DFT results

- monoclinic HgZn$_{5}$O$_{6}$ in C2/m: PBEsol calculated E$_{gap}$ 0.0 eV
- monoclinic Ti$_{3}$Si$_{5}$Ge in C2, under uniaxial strain of -0.75% in the [100] direction: r2SCAN maximum first-shell Si–neighbour separation r$_{max}$ 2.806 angstrom, mean transverse strain ε$_{trans}$ 0.092 %